crystal & space group & system & method & remark & electron effective mass [m_0] \\
\hline
KLaSn2O6 & P4/mmm & +1.5% uniaxial strain along [001] & PBE+D3(BJ) & - & 0.19 \\
B3NPAs & P3m1 & - & LDA & doubtful & 0.42 \\
Pb2AlNbO6 & P4/mmm & - & PBEsol & doubtful & 0.41 \\
cesium sodium yttrium chloride & P4/mmm & at 8 GPa & PBEsol & - & 0.90 \\
Ca2TiMnO6 & Fm-3m & - & PBEsol & not the ground state & 0.52 \\
Al4GaN5 & R3m & under biaxial strain of +1.6% in the (0001) plane & PBEsol & - & 0.38 \\
rock-salt strontium telluride & - & under biaxial strain of +0.8% in the (001) plane & PBEsol & doubtful & 0.34 \\
Pb3NbPO8 & R3m & - & vdW-DF-cx & - & 0.65 \\
GeSiO4 & P21/c & +1% uniaxial strain along [001] & GLLB-SC & - & 0.38 \\
MnAl2Te4 & I-42m & shear strain of +1.8% between the [001] and [100] directions & PBE & - & 0.70 \\
WMoSe2Te2 & P-6m2 & - & LDA & - & 0.70 \\
Pb2ZrSnO6 & Pmm2 & - & PBE & - & 0.46 \\